Calculated properties

[r2SCAN ΔSCF on r2SCAN+rVV10 geometries] bare C54-phase TiSi2(001), surface Ti atom (bonded to 6 Si, and to C of the adsorbate; 0.1 Å below the adsorbate-free surface's top heavy atom; one of 2 alike) beside reacted CF (split into C (on Si and Ti) and F (on Ti)), coverage 0.64 per nm² (remark: its lab check passed, but had no case like this; the thin slab distorts; the surface is metastable, as it has a lower form; its calibration, in a metal, may not carry over; other products may be lower): Ti 2p3/2 core-level binding energy relative to E_F (calibrated against one experimental peak) = 453.83 eV